DFT results

tungsten titanium oxide (WTi₃O₈) in C2/m (+2% biaxial strain in the (001) plane) was studied in DFT-r2SCAN, where its mean atomic volume equals 11 A^3/atom.
Within DFT-PBE, Ti₂Si₂N₄SO in Cm (-1% biaxial strain in the (001) plane) is found to have a mean atomic volume of 13 A^3/atom.